Calculated properties

GeTaO$_{3}$ in C2, monoclinic
functional: MACE-MPA-0 (machine-learned potential)
max. Γ phonon freq. (computed cell): 717.4 cm⁻¹

TaRhCu$_{4}$ in F$\bar{4}$3m, cubic
functional: GGA-PBEsol
max. Γ phonon freq. (computed cell): 401.5 cm⁻¹
Poisson's ratio from the Hill-averaged bulk and shear moduli: 0.316
polycrystalline longitudinal sound velocity: 5.356 km s⁻¹
transverse elastic wave velocity in the polycrystal: 2.776 km s⁻¹
Debye temperature derived from elastic moduli: 399.4 K

Cs$_{6}$P$_{2}$Se$_{5}$S in Cm, monoclinic
functional: SevenNet-0 (machine-learned potential)
max. Γ phonon freq. (computed cell): 454.0 cm⁻¹
mixing enthalpy with respect to R3m Cs$_{3}$PS$_{3}$ and R3m Cs$_{3}$PSe$_{3}$: -0.467 meV per atom

ordered Ac<sub>2</sub>Si<sub>0.5</sub>Ge<sub>0.5</sub>I<sub>2</sub> in P2/m
functional: PET-OMat-S+D3(BJ) (machine-learned potential)
max. Γ phonon freq. (computed cell): 241.5 cm⁻¹
mixing enthalpy with respect to R$\bar{3}$m Ac$_{2}$GeI$_{2}$ and R$\bar{3}$m Ac$_{2}$SiI$_{2}$: -0.103 meV per atom

ZrTi3N4H4 in I4mm
functional: PET-MAD-S 1.6 (machine-learned potential)
max. Γ phonon freq. (computed cell): 1130 cm⁻¹

Sn2ZrTiO6 in I4mm
functional: MACE-MPA-0 (machine-learned potential)
remark: doubtful: it relaxed to a cell whose proportions differ from the given one's by over 8%
max. Γ phonon freq. (computed cell): 807.5 cm⁻¹
mixing enthalpy with respect to P4mm SnTiO$_{3}$ and P4mm SnZrO$_{3}$: 6.737 meV per atom

Zn$_{4}$CdS$_{3}$Se$_{2}$ in Immm, orthorhombic
functional: MACE-MPA-0 (machine-learned potential)
max. Γ phonon freq. (computed cell): 272.4 cm⁻¹

SnZn$_{3}$S$_{4}$ in P$\bar{4}$3m, cubic
functional: GGA-PBEsol
max. Γ phonon freq. (computed cell): 287.2 cm⁻¹